| Crystal | Space group | Case | Functional | Remark | Result |
|---|---|---|---|---|---|
| W | Im-3m | in compression along [111], other stresses relaxed | r2SCAN | past the first instability in r2SCAN | volume change (at 30% compressive strain) -11.1 % |
| Ru | P63/mmc | under a constant hydrostatic tension of 2 GPa, in tension along [2-1-10], other stresses relaxed, stress and strain counted from the hydrostatic state | r2SCAN | - | volume change (at 1% tensile strain) 0.5 %; volume change (at 2.5% tensile strain) 1.3 %; volume change (at 5% tensile strain) 2.7 %; volume change (at 7.5% tensile strain) 3.8 %; volume change (at 10% tensile strain) 4.9 %; volume change (at 12.5% tensile strain) 5.6 % |
| monoclinic Ga₂O₃ (gallium oxide) | No. 12 | β-gallia-type structure, axes b < c < a, β = 104°, in shear on (100) along [001], other stresses relaxed | r2SCAN | - | volume change (at 21% shear strain) -0.5 %; volume change (at 21.9% shear strain) -0.3 %; volume change (at 22.3% shear strain) -0.1 % |
| cubic Rh | No. 225 | under a constant hydrostatic tension of 2 GPa, in shear on (111) along [11-2], other stresses relaxed, stress and strain counted from the hydrostatic state | r2SCAN | - | volume change (at 17.5% shear strain) 1.3 % |
| RuAl | Pm-3m | under a constant hydrostatic pressure of 8 GPa, in shear on (110) along [001], other stresses relaxed, stress and strain counted from the hydrostatic state | r2SCAN | run without spin, though a magnetic state lies lower at the highest stress; past the first instability in r2SCAN | volume change (at 21% shear strain) 2.4 %; volume change (at 24.5% shear strain) 3.1 %; volume change (at 28% shear strain) 3.8 %; volume change (at 31.5% shear strain) 4.6 % |
| hexagonal AlN (aluminum nitride) | No. 186 | wurtzite structure, in biaxial tension in (10-10), equal strains in the plane, free along its normal | r2SCAN | - | volume change (at 0.8% biaxial strain) 1.1 %; volume change (at 2% biaxial strain) 2.9 %; volume change (at 4% biaxial strain) 5.8 %; volume change (at 6% biaxial strain) 8.8 %; volume change (at 8% biaxial strain) 11.9 %; volume change (at 10% biaxial strain) 15.1 % |
| rhombohedral Al₂O₃ (aluminum oxide) | No. 167 | corundum-type structure, in shear on (0001) along [-1100], other stresses relaxed | r2SCAN | past the first instability in r2SCAN | volume change (at 21% shear strain) 4.8 %; volume change (at 22.8% shear strain) 5.8 %; volume change (at 24.5% shear strain) 7.0 % |
| MoSi2 | I4/mmm | C11b structure, in tension along [110], other stresses relaxed | r2SCAN | - | volume change (at 1% tensile strain) 0.8 %; volume change (at 2.5% tensile strain) 1.9 %; volume change (at 5% tensile strain) 3.9 %; volume change (at 7.5% tensile strain) 5.9 %; volume change (at 10% tensile strain) 7.9 % |
| InP (indium phosphide) | No. 216 | ordered alloy with carbon at a site fraction x = 1/8 on the indium sublattice, neutral In7CP8 cell of symmetry F-43m, in shear on (111) along [11-2], other stresses relaxed | r2SCAN | - | volume change (at 1.4% shear strain) 0.0 %; volume change (at 3.5% shear strain) 0.0 %; volume change (at 7% shear strain) -0.2 %; volume change (at 10.5% shear strain) -0.5 %; volume change (at 14% shear strain) -0.9 %; volume change (at 17.5% shear strain) -1.4 % |
| tetragonal WSi₂ (tungsten silicide) | No. 139 | C11b structure, in tension along [110], other stresses relaxed | r2SCAN | past the first instability in r2SCAN | volume change (at 27.5% tensile strain) 22.7 % |
| cubic Pt | No. 225 | in shear on (001) along [110], other stresses relaxed | r2SCAN | a lower, probably false magnetic state was set aside | volume change (at 1.4% shear strain) 0.0 %; volume change (at 3.5% shear strain) 0.1 % |
| hexagonal TaN (tantalum nitride) | No. 187 | WC-type structure, under a constant hydrostatic pressure of 4 GPa, in tension along [0001], other stresses relaxed, stress and strain counted from the hydrostatic state | r2SCAN | - | volume change (at 1% tensile strain) 0.7 %; volume change (at 2.5% tensile strain) 1.6 %; volume change (at 5% tensile strain) 3.4 %; volume change (at 7.5% tensile strain) 5.2 %; volume change (at 10% tensile strain) 7.1 %; volume change (at 12.5% tensile strain) 9.0 % |
| rhombohedral LiTaO₃ (lithium tantalum oxide) | No. 161 | LiNbO3-type structure, in tension along [10-10], other stresses relaxed | r2SCAN | - | volume change (at 10% tensile strain) 7.3 % |
| cubic Ir | No. 225 | in uniaxial strain normal to (100), lateral lattice held | r2SCAN | past the first instability in r2SCAN | volume change (at 12% tensile strain) 12.0 %; volume change (at 15% tensile strain) 15.0 %; volume change (at 18% tensile strain) 18.0 %; volume change (at 21% tensile strain) 21.0 %; volume change (at 24% tensile strain) 24.0 %; volume change (at 27% tensile strain) 27.0 % |
| cubic Cu | No. 225 | under a constant hydrostatic pressure of 4 GPa, in shear on (111) along [11-2], other stresses relaxed, stress and strain counted from the hydrostatic state | r2SCAN | - | volume change (at 15.8% shear strain) 0.3 %; volume change (at 17.5% shear strain) 0.3 % |
| cubic AlAs (aluminum arsenide) | No. 216 | in tension along [110], other stresses relaxed | r2SCAN | - | volume change (at 1% tensile strain) 0.5 %; volume change (at 2.5% tensile strain) 1.2 %; volume change (at 5% tensile strain) 2.4 %; volume change (at 7.5% tensile strain) 3.4 %; volume change (at 10% tensile strain) 4.4 %; volume change (at 12.5% tensile strain) 5.2 % |
| cubic GaAs (gallium arsenide) | No. 216 | under a constant hydrostatic pressure of 4 GPa, in tension along [100], other stresses relaxed, stress and strain counted from the hydrostatic state | r2SCAN | - | volume change (at 15% tensile strain) 6.5 %; volume change (at 17.5% tensile strain) 7.9 %; volume change (at 20% tensile strain) 9.3 %; volume change (at 22.5% tensile strain) 10.6 %; volume change (at 25% tensile strain) 11.9 %; volume change (at 27.5% tensile strain) 12.7 % |
| Si | No. 227 | ordered alloy with gallium at a site fraction x = 1/16 on the silicon sublattice, neutral Si15Ga cell of symmetry F-43m, in shear on (111) along [11-2], other stresses relaxed | r2SCAN | - | volume change (at 1.4% shear strain) 0.0 %; volume change (at 3.5% shear strain) 0.0 %; volume change (at 7% shear strain) -0.1 %; volume change (at 10.5% shear strain) -0.3 %; volume change (at 14% shear strain) -0.5 %; volume change (at 17.5% shear strain) -0.9 % |
| hexagonal GaN (gallium nitride) | No. 186 | wurtzite structure, in biaxial tension in (11-20), equal strains in the plane, free along its normal | r2SCAN | - | volume change (at 0.8% biaxial strain) 1.1 %; volume change (at 2% biaxial strain) 2.9 %; volume change (at 4% biaxial strain) 6.0 %; volume change (at 6% biaxial strain) 9.3 %; volume change (at 8% biaxial strain) 12.9 %; volume change (at 10% biaxial strain) 16.6 % |
| C | Fd-3m | in shear on (111) along [-1-12], other stresses relaxed | r2SCAN | - | volume change (at 21% shear strain) 1.8 %; volume change (at 24.5% shear strain) 2.7 %; volume change (at 26.2% shear strain) 3.4 %; volume change (at 27.1% shear strain) 3.8 %; volume change (at 27.6% shear strain) 4.0 % |
| cubic Mo | No. 229 | in tension along [100], other stresses relaxed | r2SCAN | - | volume change (at 1% tensile strain) 0.5 %; volume change (at 2.5% tensile strain) 1.3 %; volume change (at 5% tensile strain) 2.6 %; volume change (at 7.5% tensile strain) 3.7 %; volume change (at 10% tensile strain) 4.8 %; volume change (at 12.5% tensile strain) 5.4 % |
| Al | Fm-3m | in shear on (111) along [11-2], other stresses relaxed | r2SCAN | - | volume change (at 1.4% shear strain) 0.0 %; volume change (at 3.5% shear strain) 0.1 %; volume change (at 7% shear strain) 0.4 %; volume change (at 10.5% shear strain) 0.7 %; volume change (at 14% shear strain) 1.1 % |
| cubic Ta | No. 229 | in tension along [100], other stresses relaxed | r2SCAN | - | volume change (at 15% tensile strain) 3.9 %; volume change (at 16.4% tensile strain) 4.2 %; volume change (at 17.5% tensile strain) 4.4 %; volume change (at 18.1% tensile strain) 4.4 %; volume change (at 18.8% tensile strain) 4.4 %; volume change (at 20% tensile strain) 4.5 % |
| Ge | Fd-3m | in shear on (001) along [110], other stresses relaxed | r2SCAN | - | volume change (at 1.4% shear strain) 0.0 %; volume change (at 3.5% shear strain) 0.0 %; volume change (at 7% shear strain) 0.2 %; volume change (at 10.5% shear strain) 0.5 %; volume change (at 14% shear strain) 0.7 %; volume change (at 17.5% shear strain) 1.0 % |
| trigonal SiO₂ | No. 152 | α-quartz structure, in shear on (01-11) along [-12-1-3], other stresses relaxed | r2SCAN | the indices depend on the axes' setting, which may be turned 180° about c from the usual one | volume change (at 42% shear strain) -5.8 %; volume change (at 43% shear strain) -5.3 %; volume change (at 43.8% shear strain) -5.1 %; volume change (at 44.6% shear strain) -4.5 %; volume change (at 45.5% shear strain) -7.3 % |
| TiN | Fm-3m | in compression along [100], other stresses relaxed | r2SCAN | past the first instability in r2SCAN | volume change (at 14% compressive strain) -8.3 %; volume change (at 16% compressive strain) -9.2 %; volume change (at 18% compressive strain) -9.8 %; volume change (at 20% compressive strain) -10.7 %; volume change (at 22% compressive strain) -11.6 %; volume change (at 24% compressive strain) -11.9 % |
| rhombohedral LiNbO₃ (lithium niobium oxide) | No. 161 | LiNbO3-type structure, in tension along [0001], other stresses relaxed | r2SCAN | past the first instability in r2SCAN | volume change (at 12.5% tensile strain) 7.3 %; volume change (at 15% tensile strain) 9.2 %; volume change (at 17.5% tensile strain) 11.3 %; volume change (at 20% tensile strain) 13.6 %; volume change (at 22.5% tensile strain) 16.3 %; volume change (at 25% tensile strain) 19.0 % |
| orthorhombic TiSi₂ (titanium silicide) | No. 70 | C54 structure, axes b < a < c, in tension along [101], other stresses relaxed | r2SCAN | - | volume change (at 15% tensile strain) 7.6 %; volume change (at 15.7% tensile strain) 7.8 %; volume change (at 16.2% tensile strain) 8.0 %; volume change (at 16.9% tensile strain) 8.0 %; volume change (at 17.5% tensile strain) 8.1 % |
| hexagonal Si₃N₄ | No. 176 | β-Si3N4-type structure, in uniaxial strain normal to (11-20), lateral lattice held | r2SCAN | - | volume change (at 18% tensile strain) 18.0 %; volume change (at 20% tensile strain) 19.9 %; volume change (at 21% tensile strain) 21.0 %; volume change (at 21.8% tensile strain) 21.8 %; volume change (at 22.5% tensile strain) 22.5 %; volume change (at 24% tensile strain) 24.0 % |
| cubic CaF₂ (calcium fluoride) | No. 225 | fluorite-type structure, in shear on (001) along [110], other stresses relaxed | r2SCAN | - | volume change (at 1.4% shear strain) 0.0 %; volume change (at 3.5% shear strain) 0.1 %; volume change (at 7% shear strain) 0.2 %; volume change (at 10.5% shear strain) 0.5 %; volume change (at 14% shear strain) 0.8 %; volume change (at 17.5% shear strain) 1.3 % |
| trigonal La₂O₃ (lanthanum oxide) | No. 164 | A-type structure, in shear on (0001) along [-12-10], other stresses relaxed | r2SCAN | the structure may change to another form before the highest stress; the indices depend on the axes' setting, which may be turned 180° about c from the usual one | volume change (at 45.5% shear strain) 10.7 %; volume change (at 49% shear strain) 11.1 % |
| cubic Ni-Al compound NiAl | No. 221 | under a constant hydrostatic pressure of 8 GPa, in tension along [100], other stresses relaxed, stress and strain counted from the hydrostatic state | r2SCAN | past the first instability in r2SCAN | volume change (at 40% tensile strain) 11.0 %; volume change (at 42.5% tensile strain) 12.5 %; volume change (at 45% tensile strain) 14.0 %; volume change (at 47.5% tensile strain) 15.5 %; volume change (at 50% tensile strain) 17.0 %; volume change (at 52.5% tensile strain) 18.6 % |